3-hexyne adsorbed on Mo(110), with half a layer of O in threefold hollows (2×1), adsorbed as the whole molecule, 0.89 per square nanometre by r2SCAN+rVV10 (remark: not checked against measurements; a bond of the surface opens) -> energy of adsorption, negative when adsorption is favorable -3.54 eV
monoclinic HfO2 (P2_1/c), calcium-for-hafnium substitution (CaHf), defect charge of -2 by r2SCAN (remark: such values missed their lab check, which had only other elements; the frozen core may make Hf's shifts 10 to 20% too large) -> initial-state shift in Hf 4f core-electron binding energy (ΔCEBE) from its perfect-crystal value, for a single atom 3.3 Å from the defect center -0.59 eV, initial-state ΔEB(Hf 4f) w.r.t. perfect crystal (avg. of 2 atoms at r = 3.4 Å from defect center, lower-valued of 2 site types at this r) -0.54 eV, hafnium 4f initial-state chemical shift in binding energy, referenced to the perfect lattice and averaged over the 3 atoms in the higher-valued of 2 distinct sets lying 3.4 Å from the centre of the defect -0.42 eV, initial-state shift in Hf 4f core-electron binding energy (ΔCEBE) from its perfect-crystal value, for a single atom 3.5 Å from the defect center -0.42 eV
low-density a-InGaZnO4 (ρ = 5.53 g/cm³), O atom (bonded to 2 In and 1 Ga; 2.13 Å from the defect) at interstitial H (charge +1; as a hydroxyl; nearest metals In at 2.6 Å, In at 2.6 Å, In at 2.7 Å, Ga at 2.8 Å and Ga at 2.8 Å) by HSE06 on r2SCAN geometries (remark: such values missed their lab check; a learned potential made the glass; includes a lasting rearrangement of the glass) -> ¹⁷O quadrupole coupling C_Q (eQV_zz/h) 5.72 MHz
gaseous Si2Cl6 by PBE0-D3(BJ) -> Si-Si distance (centre to ligand) 2.329 Å, Si-Cl bond length (central atom to ligand) 2.032 Å, IAO atomic charge at the Si centre 0.85 e, net atomic charge of the central silicon atom by Bader partitioning 2.22 e
amorphous indium gallium zinc oxide with an atomic ratio of In:Ga:Zn = 1:3:2, Ga atom (bonded to 5 O at 1.83 to 2.14 Å), non-defective cell, melt-quench realization 7 by r2SCAN (remark: such values missed their lab check; a learned potential made the glass) -> ⁷¹Ga quadrupole coupling C_Q (eQV_zz/h) 21.5 MHz, quadrupolar asymmetry parameter ηQ 0.17
gaseous MoFCl4, name: tetrachlorofluoromolybdenum by binary-encounter-Bethe (BEB) theory on Hartree-Fock orbitals with an ωB97M-V threshold (remark: not checked against measurements; its ionization threshold is unsure; Hartree-Fock's electronic state may differ from DFT's) -> peak value of the total electron ionisation cross-section Q_ion 16.3 Å², E(σ_max) for electron-impact ionization 78 eV
CF adsorbed on H-terminated Si(100)-(2×1) with one H per dimer atom, coverage 0.85 per nm², reacted: its C on 2 Si, inserted into a surface bond, and in the surface 1 Si-Si bond opened by r2SCAN+rVV10 -> nonlocal correlation contribution to the adsorption energy (dispersion) -0.11 eV
*HCO → *CH + *O over Pt(111) by rev-vdW-DF2 -> carbon-oxygen distance in the activated complex (bond being broken) 1.88 Å, magnitude of the TS imaginary frequency with the slab atoms held fixed 519 cm⁻¹, net Bader charge of the adsorbate at the transition state -0.61 e, zero-point energy contribution to the forward activation barrier -0.04 eV
gas-phase dissociative ionization e⁻ + GeMe2Et → GeMeEt⁺ + CH3 + 2 e⁻ by r2SCAN-D4//ωB97X-D3(BJ) (remark: not checked against measurements) -> reaction threshold energy from thermochemistry at 0 K 9.62 eV
the gas-phase dissociation B(GeH3)Cl2 → B(GeH3)Cl + Cl by r2SCAN-D4//ωB97X-D3(BJ) (remark: not checked against measurements) -> ΔE_diss(0 K) 4.97 eV
adlayer of atomic Si on Ni/Si-terminated NiSi(010) (axes b < a < c), 1.16 nm² surface supercell by rev-vdW-DF2 -> work function of the adsorbate-covered surface at 13.9 per nm² 4.72 eV, mean net charge per adsorbate from Bader analysis, coverage 13.9 per nm² 0.07 e
180° polarization domain wall on (10-10) in wurtzite-structure Al0.667Mg0.167Zr0.167N, zigzag IDB* wall, 1 random configuration, cell size 216 sites by PBEsol on r2SCAN+rVV10 geometries (remark: not checked against measurements) -> domain wall energy density 161 mJ/m², mean energy barrier for one-step propagation of a planar domain wall 278 mJ/m²